Crystal, Symmetry, System, Functional, Remark, Result
HgB2C8N8, No. 164, "sheet, 1 monolayer", HSE06+D3, -, theoretical lowest direct bandgap 6.459 eV
FrAuI2Cl, No. 139, -, DFT-PBEsol, -, theoretical lowest direct bandgap 0.557 eV
Mg2BN2Br, No. 15, -, DFT-r2SCAN, -, theoretical lowest direct bandgap 4.412 eV
Cd2Zn3S2Se3, No. 160, -, HISS, -, theoretical lowest direct bandgap 2.155 eV
RbCuO2 (100) surface, No. 63, 4.9 Å slab, HISS, -, theoretical lowest direct bandgap 4.205 eV
BaMgBiH (11-20) surface, No. 156, 7.2 Å slab, DFT-HSE06, -, theoretical lowest direct bandgap 1.908 eV
MgCd2Hg2Te5, No. 160, -, DFT-HSE06, -, theoretical lowest direct bandgap 0.815 eV
ordered Sn0.8Ge0.2Te (100) surface, No. 79, 4.9 Å slab, DFT-HSE06, -, theoretical lowest direct bandgap 0.861 eV
RbSr2TaO5 (010) surface, No. 71, 12.5 Å slab, HSE12s, -, theoretical lowest direct bandgap 3.234 eV
Ti2Pt2GaSb, I-42d, -, rev-vdW-DF2, -, theoretical lowest direct bandgap 0.738 eV
InGeI3 (110) surface, No. 63, 4.1 Å slab, DFT-HSE06, doubtful: the cell's symmetry or starting geometry may have kept it from a lower structure, theoretical lowest direct bandgap 1.778 eV
Cs2SnCl4Br2, No. 139, -, N12, -, theoretical lowest direct bandgap 2.268 eV
Sn2PtS6, R-3, "sheet, 1 layer", sX-LDA, -, theoretical lowest direct bandgap 2.664 eV
Hg3Zn2Se2Te3 (010) surface, No. 8, 6.5 Å slab, DFT-HSE06, -, theoretical lowest direct bandgap 1.803 eV
GeSc2Te4, No. 119, -, DFT-HSE06, -, theoretical lowest direct bandgap 0.806 eV
Pb6STe5, No. 164, -, DFT (LDA), -, theoretical lowest direct bandgap 0.654 eV
CaAuBiSe3 (010) surface, No. 11, 6.0 Å slab, DFT-PBEsol, -, theoretical lowest direct bandgap 1.932 eV
PbZnTe2, No. 156, "sheet, 1 monolayer", DFT (LDA), -, theoretical lowest direct bandgap 1.344 eV
Tl2CdGeS4 (001) surface, No. 121, 16.2 Å slab, DFT-HSE06, -, theoretical lowest direct bandgap 0.558 eV
NaSnF2Br, P21/m, "(010) surface, 6.1 Å film", HSE12s, -, theoretical lowest direct bandgap 4.549 eV
MgPbSSe (11-20) surface, No. 187, 3.9 Å slab, DFT-r2SCAN, -, theoretical lowest direct bandgap 2.432 eV
MgCuP (10-10) surface, No. 186, 6.8 Å slab, DFT-r2SCAN, -, theoretical lowest direct bandgap 0.684 eV
In2Al2PAs3 (11-20) surface, No. 156, 4.1 Å slab, DFT-r2SCAN, -, theoretical lowest direct bandgap 2.317 eV
silver tricyanomethanide, No. 46, -, HSE06+D3(BJ), -, theoretical lowest direct bandgap 4.737 eV; hole effective mass m_h* harmonically averaged over directions 2.079 m₀